* Rb<sub>2</sub>NaIrBr<sub>6</sub> in P-3m1: PET-OMAD-S+D3(BJ) (machine-learned potential) cell volume per atom 29 Å^3/atom
* Rh2AgGa2 in P4/mbm, (100) surface, 14.2 Å film: r2SCAN+D3(BJ)-ATM E<sub>vac</sub> − E<sub>F</sub> 4.5 eV
* Ga<sub>6</sub>AlN<sub>3</sub>P<sub>4</sub> in R3m, neutral missing phosphorus atom (site 1 of 4), supercell size: 42 atoms, reference: pure elements: GGA-PBEsol (remark: doubtful: it includes the strain energy of another functional's geometry) formation energy 1.9 eV
* Mg5NiZn4 in P4/mmm, (110) surface, 9.0 Å film: r²SCAN DOS near E<sub>F</sub> (about ±0.2 eV) 0.369 states/eV per atom
* alpha-LiNbWO<sub>6</sub> (100), 9.4 Å slab: optPBE-vdW ionisation energy 7.9 eV
* FeRhNi2 in I4/mmm, (100) surface, 5.3 Å film: r²SCAN E<sub>vac</sub> − E<sub>F</sub> 4.6 eV
* KGeH<sub>3</sub> (potassium germyl) in Pm, germanium-site antimony, 1 of 6 replaced: GGA-PBEsol net spin magnetisation per cell 1 Bohr magnetons, largest single-site spin moment (m<sub>max</sub>) 0.086 Bohr magnetons
* Ti<sub>3</sub>Hf<sub>2</sub>C<sub>2</sub>N<sub>3</sub> in R-3m, neutral missing carbon atom, supercell size: 40 atoms, reference: pure elements: MACE-MPA-0 (machine-learned potential) formation energy 1.4 eV